Simulation summary

compound	space group	system	theory	remark	result
cubic CoSi	P213	O interstitial migration, O2 pressure of 1 bar, dilute limit assumed, compound phases excluded	r2SCAN + harmonic transition-state theory	not checked against measurements	log₁₀[Φ/(atoms m⁻¹ s⁻¹)] at 100 °C -13.9; log₁₀[Φ/(atoms m⁻¹ s⁻¹)] at 400 °C 0.1; log₁₀[Φ/(atoms m⁻¹ s⁻¹)] at 800 °C 6.6
cubic Ir	Fm-3m	S interstitial migration, S2 pressure of 1 bar, dilute limit assumed, compound phases excluded	PBEsol + harmonic transition-state theory on rescaled r2SCAN geometries and vibrations	not checked against measurements; the small cell strains the interstitial, raising its energy; the small cell strains the saddle, raising its energy	log₁₀[Φ/(atoms m⁻¹ s⁻¹)] at 100 °C -67.2; log₁₀[Φ/(atoms m⁻¹ s⁻¹)] at 400 °C -29.6; log₁₀[Φ/(atoms m⁻¹ s⁻¹)] at 800 °C -12.1
cubic Cu	Fm-3m	Cl interstitial migration, HCl and H2 partial pressures of 1 bar each, dilute-solution approximation, compound formation neglected	r2SCAN+rVV10 + harmonic transition-state theory on rescaled r2SCAN geometries and vibrations	not checked against measurements; the small cell strains the interstitial, raising its energy; the small cell strains the saddle, raising its energy	log₁₀[Φ/(atoms m⁻¹ s⁻¹)] at 100 °C -56.1; log₁₀[Φ/(atoms m⁻¹ s⁻¹)] at 400 °C -23.4; log₁₀[Φ/(atoms m⁻¹ s⁻¹)] at 800 °C -8.1
cubic HfN	Fm-3m	F interstitial migration, F2 pressure of 1 bar, dilute limit assumed, compound phases excluded	PBEsol + harmonic transition-state theory on rescaled r2SCAN geometries and vibrations	not checked against measurements	log₁₀[Φ/(atoms m⁻¹ s⁻¹)] at 100 °C -16.5; log₁₀[Φ/(atoms m⁻¹ s⁻¹)] at 400 °C -1.2; log₁₀[Φ/(atoms m⁻¹ s⁻¹)] at 800 °C 6.0
cubic ScAl	Pm-3m	Cl interstitial migration, Cl2 pressure of 1 bar, dilute limit assumed, compound phases excluded	r2SCAN+rVV10 + harmonic transition-state theory on rescaled r2SCAN geometries and vibrations	not checked against measurements	log₁₀[Φ/(atoms m⁻¹ s⁻¹)] at 100 °C -11.3; log₁₀[Φ/(atoms m⁻¹ s⁻¹)] at 400 °C 1.8; log₁₀[Φ/(atoms m⁻¹ s⁻¹)] at 800 °C 7.9
cubic Mo	Im-3m	N interstitial migration, NH3 and H2 partial pressures of 1 bar each, dilute-solution approximation, compound formation neglected	r2SCAN + harmonic transition-state theory	this method missed its lab check on diffusivities	log₁₀[Φ/(atoms m⁻¹ s⁻¹)] at 100 °C -4.2; log₁₀[Φ/(atoms m⁻¹ s⁻¹)] at 400 °C 8.3; log₁₀[Φ/(atoms m⁻¹ s⁻¹)] at 800 °C 14.2
cubic Ni3Si	Pm-3m	H interstitial migration, H2 pressure of 1 bar, dilute-solution approximation, neglecting tunneling and compound formation	r2SCAN+rVV10 + harmonic transition-state theory on rescaled r2SCAN geometries and vibrations	not checked against measurements	log₁₀[Φ/(atoms m⁻¹ s⁻¹)] at 400 °C 10.4; log₁₀[Φ/(atoms m⁻¹ s⁻¹)] at 800 °C 13.9
W	Im-3m	S migration by the interstitial mechanism, under 1 bar of S2, as if the solution stayed dilute and no compound formed	r2SCAN + harmonic transition-state theory	not checked against measurements; the barrier differs much at the rougher settings that chose the path	log₁₀[Φ/(atoms m⁻¹ s⁻¹)] at 100 °C -60.7; log₁₀[Φ/(atoms m⁻¹ s⁻¹)] at 400 °C -26.1; log₁₀[Φ/(atoms m⁻¹ s⁻¹)] at 800 °C -10.0
TiAl	P4/mmm	N migration by the interstitial mechanism, in the fastest direction, within the (001) plane, under 1 bar each of NH3 and H2, as if the solution stayed dilute and no compound formed	r2SCAN + harmonic transition-state theory	not checked against measurements; run without spin, though r2SCAN would give the crystal moments; reaching this path from the most stable site may cost more; beyond the dilute limit, so only a formal value	log₁₀[Φ/(atoms m⁻¹ s⁻¹)] at 100 °C 16.4; log₁₀[Φ/(atoms m⁻¹ s⁻¹)] at 400 °C 19.5; log₁₀[Φ/(atoms m⁻¹ s⁻¹)] at 800 °C 21.2
tetragonal CuAl2	I4/mcm	I interstitial migration, I kicks out Al and occupies its site en route, parallel to [001], the direction of fastest transport, in 1 bar HI + 1 bar H2, dilute-solution approximation, ignoring compound precipitation	r2SCAN + harmonic transition-state theory	not checked against measurements; the small cell strains the interstitial, raising its energy; the small cell strains the saddle, raising its energy; the whole cell distorts at a saddle, so it may depend much on the cell's size; one saddle of the network is mostly a move of host atoms, with an assumed prefactor	log₁₀[Φ/(atoms m⁻¹ s⁻¹)] at 100 °C -55.7; log₁₀[Φ/(atoms m⁻¹ s⁻¹)] at 400 °C -23.4; log₁₀[Φ/(atoms m⁻¹ s⁻¹)] at 800 °C -8.3
cubic Pt	Fm-3m	Cl interstitial migration, Cl2 pressure of 1 bar, dilute limit assumed, compound phases excluded	r2SCAN+rVV10 + harmonic transition-state theory on rescaled r2SCAN geometries and vibrations	not checked against measurements; run without spin, though r2SCAN would give the crystal moments; the small cell strains the interstitial, raising its energy; the small cell strains the saddle, raising its energy	log₁₀[Φ/(atoms m⁻¹ s⁻¹)] at 100 °C -67.4; log₁₀[Φ/(atoms m⁻¹ s⁻¹)] at 400 °C -29.5; log₁₀[Φ/(atoms m⁻¹ s⁻¹)] at 800 °C -11.8
cubic RhAl	Pm-3m	F interstitial migration, F2 pressure of 1 bar, dilute limit assumed, compound phases excluded	PBEsol + harmonic transition-state theory on rescaled r2SCAN geometries and vibrations	not checked against measurements	log₁₀[Φ/(atoms m⁻¹ s⁻¹)] at 100 °C -2.4; log₁₀[Φ/(atoms m⁻¹ s⁻¹)] at 400 °C 6.8; log₁₀[Φ/(atoms m⁻¹ s⁻¹)] at 800 °C 11.1
orthorhombic TiSi2	Fddd	Cl interstitial migration, in its equilibrium configuration Cl kicks out a host Si and occupies its site, along the fastest diffusion direction [001] (a shortest, c longest), HCl and H2 partial pressures of 1 bar each, assuming a dilute solution and no compound formation	r2SCAN+rVV10 + harmonic transition-state theory on rescaled r2SCAN geometries and vibrations	not checked against measurements	log₁₀[Φ/(atoms m⁻¹ s⁻¹)] at 100 °C -57.6; log₁₀[Φ/(atoms m⁻¹ s⁻¹)] at 400 °C -24.5; log₁₀[Φ/(atoms m⁻¹ s⁻¹)] at 800 °C -9.1
Al	Fm-3m	N migration by the interstitial mechanism, under 1 bar of N2, as if the solution stayed dilute and no compound formed	r2SCAN + harmonic transition-state theory	this method missed its lab check on diffusivities; beyond the dilute limit, so only a formal value	log₁₀[Φ/(atoms m⁻¹ s⁻¹)] at 100 °C 15.4; log₁₀[Φ/(atoms m⁻¹ s⁻¹)] at 400 °C 16.8; log₁₀[Φ/(atoms m⁻¹ s⁻¹)] at 800 °C 17.6